First-principles data

With HSE06, we obtain for Al$_2$Ti$_3$W$_3$ [R32] a density of states within about 0.4 eV of the Fermi level of 0.663 states/eV per atom.
Calculations on the (100) face of As$_4$B$_2$In$_3$P [Imm2] (7.6 Å thick) with HSE06 (remark: doubtful: it includes the strain energy of another functional's geometry) yield a surface energy of 0.4 J/m2.
With PBEsol, we obtain for the (110) surface of In2Ge [Fm-3m] (9.5 Å film) a work function of 4.2 eV.
With r2SCAN, we obtain for the (100) surface of Li4CuNCl2 [Immm] (7.2 Å film) an ionization potential of 3.4 eV.